Computed values

| Crystal | System | Theory | Remark | Energy of molecular adsorption, with negative values meaning bound [eV] |
|---|---|---|---|---|
| amorphous SiO₂ with 4.1 OH per 100 Å² of surface | bis(ethylcyclopentadienyl)ruthenium adsorbed on a full inhibitor layer of (dimethylamino)dimethyl(octyl)silane (bound by SiMe2(nOct)(NMe2) + H* → SiC10H23* + C2H7N; 2.8 per nm²), less one molecule per cell,, surface cell area 1.45 nm² | HSE06-D3(BJ)//r2SCAN+rVV10 | not checked against measurements; a better pose may have been missed; one patch of a glass that a learned potential made; the reference layer relaxed to a lower form; the slab has a lower form | -0.89 |
| Ru(dmbd)(CO)₂* on a-HfO₂ (6.7 OH per nm²), formed via Ru(dmbd)(CO)₃ → Ru(dmbd)(CO)₂* + CO | H2 adsorbed, surface cell area 1.19 nm² | rev-vdW-DF2//r2SCAN+rVV10 | not checked against measurements; one patch of a glass that a learned potential made; the precursor's own reaction is doubtful | -0.10 |
| bare Cu(100) | RuO4 adsorbed, 1.01 nm² cell | optB88-vdW//r2SCAN+rVV10 | not checked against measurements | -2.76 |
| bare tungsten(110) | tricarbonyl(cycloheptatriene)molybdenum adsorbed on a full inhibitor layer of pyridine (bound by pyridine → C5H4N* + ½ H2; 4.7 per nm²), less one molecule per cell,, surface cell area 1.48 nm² | optB88-vdW//r2SCAN+rVV10 | not checked against measurements | -1.00 |
| O-terminated TiN(111) with 1 ML O on the sites of the next N layer and H on 1/3 of the O atoms | WCl5 adsorbed, surface cell area 0.93 nm² | rev-vdW-DF2//r2SCAN+rVV10 | not checked against measurements; crowded by its periodic images; includes a surface proton's move; the adsorbed molecule is an ion | -1.22 |
| bare ruthenium(0001) | tris(acetylacetonato)rhodium adsorbed, surface cell area 1.57 nm² | optB88-vdW//r2SCAN+rVV10 | not checked against measurements; crowded by its periodic images; the adsorbed molecule has a nearly broken bond | -3.39 |
| Si(100)-(2×1):OH,H (one pair per dimer, OH confined to one side of the dimer row) | (cyclopentadienyl)tris(dimethylamido)hafnium adsorbed, surface cell area 1.18 nm² | rev-vdW-DF2//r2SCAN+rVV10 | not checked against measurements | -0.88 |
| non-crystalline RuO₂ skin on Ru(0001) carrying 3.8 OH groups per nm² (native oxide of ruthenium, modelled) | bis(ethylcyclopentadienyl)ruthenium adsorbed on a full inhibitor layer of bis(dimethylamino)dimethylsilane (bound by SiMe2(NMe2)2 + H* → SiC4H12N* + C2H7N; 1.9 per nm²), surface cell area 1.57 nm² | optB88-vdW//r2SCAN+rVV10 | not checked against measurements; its electronic state is in doubt; one patch of a glass that a learned potential made | -1.00 |
| amorphous Al2O3 with 7.2 F per nm² | tricarbonyl(trimethylenemethane)ruthenium adsorbed on a full inhibitor layer of aniline (bound by aniline → aniline*; 0.9 per nm²), 1.11 nm² cell | optB88-vdW//r2SCAN+rVV10 | not checked against measurements; one patch of a glass that a learned potential made; the slab has a lower form | -0.87 |
| bare platinum(111) | bis(acetylacetonato)dicarbonylruthenium adsorbed, surface cell area 1.67 nm² | r2SCAN+rVV10 | the adsorbed molecule has a nearly broken bond | -3.09 |
| amorphous InGaZnO4 with 6.9 OH per nm² | methoxo(methyl)bis(methylcyclopentadienyl)hafnium adsorbed, 1.16 nm² cell | optB88-vdW//r2SCAN+rVV10 | not checked against measurements; one patch of a glass that a learned potential made; the slab has a lower form | -1.74 |
| amorphous WO₃ with 4.1 OH/nm² (model of the native oxide on W) | MoCl5 adsorbed on a full inhibitor layer of ethanol (bound by EtOH + OH* → C2H5O* + H2O; 3.4 per nm²), surface cell area 1.46 nm² | rev-vdW-DF2//r2SCAN+rVV10 | not checked against measurements; one patch of a glass that a learned potential made | -0.86 |